Calculated properties

Compound  System  Method  Remark  Result
bare (001) surface of C54-TiSi2  F atom (bonded to C; one of 7 alike) of intact adsorbed octafluorocyclobutane, surface coverage 0.64 nm⁻²  PBEsol ΔSCF on r2SCAN+rVV10 geometries  not checked against measurements; the thin slab distorts; the surface is metastable, as it has a lower form; at best metastable, as a reacted form is lower; a charge-transfer final state, so the main line may lie higher  core-level F 1s binding-energy shift (relative to F bonded to C in gaseous C4F8, after adding the adsorbate-free surface's work function) -2.14 eV
(001)-oriented monoclinic HfO2 between (001)-oriented Ti3AlC electrodes  O atom (bonded to 1 Al at 1.86 Å and 2 Hf at 2.03 to 2.08 Å; 3.1 Å from the defect's centre; 2.0 Å into the monoclinic HfO2(001) from the electrode's outer plane) at Si on Ti's site (in the electrode's outer plane) in a stack  PBEsol ΔSCF on r2SCAN geometries  atoms' shifts narrowly missed their lab check; one small model of the interface; atoms move off their sites; the stack's own moments are left out  core-level O 1s binding-energy shift (relative to the same atom without the defect) 0.13 eV; initial-state part of the O 1s shift (relative to the same atom without the defect) -0.01 eV; final-state (screening) part of the O 1s shift (relative to the same atom without the defect) 0.14 eV